DFT results

Compound, Symmetry, Case, Theory, Remark, Result
Rh(CH3C(CH2)CH3)(CO)2 on the mixed Al/Rh termination of RhAl(110), -, -, rev-vdW-DF2, -, closest Rh(ads)–Al(surf) contact 2.42 Å; shortest bond from adsorbate Rh to surface Rh 2.81 Å; closest C(ads)–Rh(surf) contact 2.05 Å; maximum Rh-C bond length within the adsorbate 2.50 Å; longest C-C bond length in the adsorbate 1.50 Å; C-O bond length of the adsorbed species 1.18 Å
beta-Si3N4, P63/m, "Ti on Si's site, neutral", r²SCAN, -, Ti–N distance to the 3 nearest N neighbors 1.88 Å; spring constant along the Ti–N axis for each of the 3 nearest N atoms 17.2 eV/Å²; 4th shortest Ti–N interatomic distance 1.89 Å; Ti–N stretching force constant for the 4th nearest N atom 16.3 eV/Å²
CH3CH* fragmentation step giving CH3* + CH* on an W(110) slab, -, -, r²SCAN+rVV10//rev-vdW-DF2, the same calculation in rev-vdW-DF2 missed its lab check, energy barrier for the surface reaction from the adsorbed initial state 0.93 eV
Ti at the Σ3(111)[1-10] symmetric tilt CTB of fcc Ir, -, "taking the place of iridium atoms, 3.12 solute atoms per square nanometre", PBEsol + Landauer transport, the same calculation in r2SCAN missed its lab check on pure metals' clean boundaries; may not be converged, segregation-induced change in GB specific resistance 0.236 fΩ m²; area-normalized resistance 0.333 fΩ m²; mean electron reflectivity 38.9 %; Landauer conductance per unit area 1.168 ×10¹⁵ S/m²
α-quartz SiO2, P3221, "B on Si's site, net spin 1 μB at charge 0 and 0 μB at charge -1", HISS + one-dimensional multiphonon theory with HSE06 coupling, "one vibration describes it poorly; the carrier changes its orbital on the way; from an extrapolated curve; other routes probably dominate; such values missed their lab check badly, and real capture can be far faster", "direct multiphonon hole capture cross-section at 300 K, charge state -1 7.7e-15 cm²"
an extra Zn atom in hydrogenated amorphous silicon carbonitride (SiCN:H) with 39% H, -, "charge 0, mean over cells' lowest sites", PBEsol on r²SCAN geometries, not checked against measurements; the glass is a bond-switching model, solution energy relative to bulk Zn 0.88 eV; E_sol (ref. free Zn atom) -0.70 eV
gas-phase ligand exchange Ir(hfac)(CO)2 + AlH3 → IrH(CO)2 + AlH2(hfac), -, hfac: hexafluoroacetylacetonate, transition-state theory with Eckart tunneling on r²SCAN-D4//ωB97X-D3(BJ), "not checked against measurements; overstated, as the saddle lies below the reactants; the pair may be trapped as a complex", base-10 logarithm of the limiting high-pressure rate constant k∞ in cm³ molecule⁻¹ s⁻¹ at 100 °C -10.3; base-10 logarithm of the limiting high-pressure rate constant k∞ in cm³ molecule⁻¹ s⁻¹ at 200 °C -10.9; base-10 logarithm of the limiting high-pressure rate constant k∞ in cm³ molecule⁻¹ s⁻¹ at 300 °C -11.3; base-10 logarithm of the limiting high-pressure rate constant k∞ in cm³ molecule⁻¹ s⁻¹ at 400 °C -11.6
the gas-phase ion-pair formation e⁻ + Mo(NtBu)2Br2 → Mo(NtBu)Br2⁻ + NtBu⁺ (rearranged) + e⁻, -, -, ωB97M-V//ωB97X-D3(BJ), not checked against measurements; the double hybrid and the other functionals disagree; a ground state's spin is unsure, thermochemical onset at 0 K 8.49 eV
the Al-terminated θ-CuAl2(110) / 11.5 F atoms per nm² / Al2-terminated θ-CuAl2(110) junction, -, "listed from the bottom up, close-packed rows parallel", RPBE, the same calculation in r2SCAN missed its lab check; an idealized interface; the parted faces rebuild; a lower structure may exist, W_sep (weakest cleavage plane) 0.30 J/m²
gas-phase dissociation RhH(chd) → RhH + chd, -, "chd: 1,3-cyclohexadiene", B2GP-PLYP-D3(BJ)//ωB97X-D3(BJ), not checked against measurements, dissociation energy at 0 K 2.48 eV
Ru2CaAs2, I4/mmm, cell and coordinates from the r²SCAN meta-GGA, LAK + Boltzmann transport with a constant mean free path, the same calculation in r2SCAN missed its lab check, "normal Hall coefficient at 295 K (low field along a, negative for n-type conduction) 2.59 ×10⁻¹⁰ m³/C; ordinary weak-field Hall coefficient at 295 K with the field along the c axis (negative for electron-like carriers) -4.35 ×10⁻¹⁰ m³/C; directionally averaged low-field Hall coefficient R0 at T = 295 K 0.279 ×10⁻¹⁰ m³/C"
the reaction RhCp(CO)2* → RhCp(CO)* + CO* on Rh(211), -, -, rev-vdW-DF2, this method puts whole depositions too far uphill; a bond is so stretched that an adsorbate may be little more than its pieces, ΔE of reaction with adsorbates at infinite separation -0.29 eV
cyclo[C(CHCH2)CCCHCH]* + O* → cyclo[C(CHCH)CCCHCH]* + OH* on Ru(10-15), -, -, harmonic transition-state theory on r²SCAN+rVV10//rev-vdW-DF2, the same calculation in rev-vdW-DF2 missed its lab check on barriers, "log₁₀(k1/s⁻¹), forward step, per site with θ = 1 for each adsorbed reactant, T = 200 °C -0.4; log₁₀(k1/s⁻¹), forward step, per site with θ = 1 for each adsorbed reactant, T = 300 °C 1.8; log₁₀(k1/s⁻¹), forward step, per site with θ = 1 for each adsorbed reactant, T = 400 °C 3.4; log10 of the reverse rate coefficient in s⁻¹ per surface site at 300 °C, for unit coverages of the reacting species 2.5"
zinc-blende ZnSe, F-43m, "La_Zn, Δμi = 0 for all elements, relative to the elemental phases", HSE, a hybrid suits this metal reservoir poorly; not checked against measurements, "formation energy with the Fermi level at midgap -1.43 eV; thermodynamically stable charge state at EF = E_VBM + Eg/2 1 e; defect formation energy ΔHD,q (q = +1, EF = EV) -2.64 eV"
Ca2Cu2Ga, Immm, "r2SCAN structure, axes a < b < c", GGA-PBEsol, -, Sharvin conductance per unit area through the (111) plane 0.561 ×10¹⁵ S/m²
"strontium- and germanium-codoped wurtzite AlN, with 4.17% and 4.17% of cation sites occupied, respectively", -, "no applied stress, one SQS realization with cell contents Al44Sr2Ge2N48", r²SCAN+rVV10, -, "ε⊥^S (static, E ⊥ c) 8.22; c-axis static dielectric constant, strain-clamped 10.26"